Computed values

At the optB86b-vdW level, single-layer ZrSe₂ stacked on single-layer GaSe in the parallel AbbA CaB arrangement (stacking listed bottom to top, anions in uppercase, layers strained to a common in-plane lattice constant) (remark: not checked against measurements) shows a valence band edge E_v relative to the vacuum above the top surface of -5.716 eV and a conduction band edge E_c relative to the vacuum level on the upper side of -5.312 eV.

According to scalar-relativistic LDA, a single gas-phase pair of neutral Se and Te atoms (lowest-energy electronic solution found, vs. two non-interacting atoms) (remark: not checked against measurements) has an energy relative to the separated atoms at R = 1.3 Å of 56.75 eV, an energy relative to the separated atoms at R = 1.4 Å of 36.60 eV, an energy relative to the separated atoms at R = 1.5 Å of 22.70 eV, an energy relative to the separated atoms at R = 1.6 Å of 13.12 eV, an energy relative to the separated atoms at R = 1.8 Å of 2.174 eV and an energy relative to the separated atoms at R = 2 Å of -2.554 eV.

At the ωB97M-V/SMD//B3LYP-D4 level, aqueous Si–N hydrolysis of the Si(OH)₃-NHSiH₃ cluster model of SiN_x with water as the attacking species (in neat water with 3 additional explicit waters, associative route) (remark: this method missed its lab check) shows a complexation free energy at 25 °C (reactant complex minus separated reactants) of 12.6 kJ/mol, a G(TS1) − ΣG(isolated reactants) at 25 °C (Si–O bond formation and 2 H transfers) of 88.9 kJ/mol, a ΔG of the adduct intermediate with respect to the separate reactants at 25 °C of 25.1 kJ/mol and a Gibbs free energy of the product complex relative to the separated reactants at 25 °C of -19.0 kJ/mol.

According to ωB97M-V/C-PCM//B3LYP-D4, the aqueous cleavage of the Si-Si bond of SiHF2-SiH3 (a cluster model of silicon) by OH⁻ (3 further explicit waters, etchant at 1 mol/L, associative path) (remark: this method missed its lab check) has a free energy of activation ΔG_act (25 °C, max. rise from reactants or any prior minimum) of 40.8 kJ/mol and a log10 of the reaction rate per bond in 1/s from the Eyring equation at 25 °C with 1 M etchant of 5.7.